Computed values

formula; symmetry; case; method; remark; smallest-magnitude principal value of the ⁶³Cu hyperfine tensor [MHz]; middle-magnitude principal ⁶³Cu HFCC [MHz]; largest-magnitude principal ⁶³Cu HFCC [MHz]; core-electron part A1c of the ⁶³Cu contact hyperfine coupling [MHz]
monoclinic HfO₂; P2₁/c, #14; Cuᵢ-Al_Hf, charge +3, spin 1/2, about C1 symmetry, nucleus: Cu with 5 O at 1.80 to 2.36 Å, 1 Al at 2.53 Å and 1 Hf at 2.68 Å, part of the defect, 3.24 Å from the atom with the most spin; HSE06; transition-metal guests' couplings missed their lab check; -0.84; 1.17; -4.82; 0.24